Simulation summary

NaBaYF6 in P3 | r²SCAN | atomic volume 14.2 Å3/atom
HgCd2S3 in Cc | a calculation of effective masses (r2SCAN on HSE06's structure, without spin-orbit coupling) | electron density-of-states effective mass 0.11 mₑ | DOS effective mass m<sub>d</sub>* for holes 1.95 mₑ | average hole effective mass 0.85 mₑ | smallest splitting between the lowest and next conduction bands near the conduction band minimum 1.73 eV | m*<sub>e</sub> along the lightest axis 0.12 mₑ | electron effective mass in the heaviest direction 0.12 mₑ